Calculated properties

MACE-MPA-0 (machine-learned potential) predicts that a neutral tungsten-site vacancy (site 2 of 3) in B₈MoW₃ (space group No. 156) (supercell size: 48 atoms, reference: pure elements) has a formation energy of 2.7 eV.
PET-OMat-S (machine-learned potential) gives a neutral Bi vacancy in Li3Bi (space group P63/mmc) (24-atom cell, Li-rich) a formation energy of 0.6 eV.
PBE+D3(BJ) gives a neutral gallium-on-arsenic antisite defect in CuAu-I ordered As₂GaIn (supercell size: 32 atoms, reference: pure elements) (remark: doubtful: it includes the strain energy of another functional's geometry) a formation energy of 1.8 eV.
r²SCAN gives a neutral zirconium-on-silicon antisite defect (site 2 of 2) in Ge₂N₈Si₂SnZr (space group No. 6) (supercell size: 28 atoms, reference: pure elements) a formation energy of 0.3 eV.